Simulation summary

Crystal, Symmetry, Case, Method, Result, experiment
orthorhombic CsCu₂I₃, Cmcm, -, DFT (PBEsol), formation energy -0.6 eV/atom, -
rhombohedral InF₃, R-3c, on the r2SCAN structure, B3LYP, calculated band gap 6.6 eV, band gap 8.2 eV
α-P₄S₃, -, -, hybrid DFT (HSE06), calculated least direct gap 3.78 eV, -
vacancy-ordered double perovskite Cs₂TeBr₆, -, -, "r2SCAN, corrected for spin-orbit coupling", calculated least direct gap 2.36 eV, -